Sb2ScBiSe3Te3 (space group Pm) was studied in r²SCAN+D3(BJ), where its E_mix (ref. Sb2Sc2Se3Te3 and Sb2Bi2Se3Te3, both R3m) equals -1.850 meV/atom.